Computed values

polar orthorhombic (Pca21) Hf0.5Zr0.5O2 with Nb on 12.5% of the cation sites and N on 6.25% of the anion sites (stress-free, one quasi-random Hf14Zr14Nb4O60N4 cell, single domain, axis 1 the long one and 3 along the polarization as counted from fluorite) was studied in r2SCAN meta-GGA (remark: not checked against measurements), where its e33 piezoelectric coefficient equals -1.29 C/m2, its e31 piezoelectric coefficient equals -2.44 C/m2, its e32 piezoelectric coefficient equals -1.90 C/m2, its e15 piezoelectric coefficient equals -0.45 C/m2 and its e24 piezoelectric coefficient equals 0.78 C/m2.
Within LAK + Boltzmann transport with a constant relaxation time, TaMo2B2 [P4/mbm] (r2SCAN structure) (remark: the same calculation in r2SCAN missed its lab check on Hall coefficients for a constant mean free path) is found to have an ordinary Hall coefficient R0 at 295 K in a weak field parallel to a (negative for electron-like carriers) of -2.90 ×10⁻¹⁰ m³/C, a normal Hall coefficient at 295 K in a weak magnetic field parallel to c (negative for n-type conduction) of -4.02 ×10⁻¹⁰ m³/C and an orientationally averaged weak-field ordinary Hall coefficient at 295 K of -3.28 ×10⁻¹⁰ m³/C.
BAs [F-43m, cubic] (stretched along [100], otherwise unconstrained) was studied in r2SCAN meta-GGA, where its relative change in volume ΔV/V0 under 30% tensile strain equals 27.5 %, its relative change in volume ΔV/V0 under 32.5% tensile strain equals 29.8 %, its relative change in volume ΔV/V0 under 35% tensile strain equals 32.3 % and its relative change in volume ΔV/V0 under 37.5% tensile strain equals 33.7 %.
Within HSE06 hybrid DFT, a complex of nitrogen at the oxygen position and silicon at the indium position (N_O–Si_In) in bixbyite In2O3 (charge +3, spin 1/2, on the In site with 6 O at a mean 2.19 Å, about C1 symmetry, nucleus: O with 1 Si at 1.82 Å and 3 In at 2.20 to 2.33 Å, 2.7 Å from the atom with the most spin) is found to have a local p-channel spin population (PAW-sphere projection) of 0.020 electrons.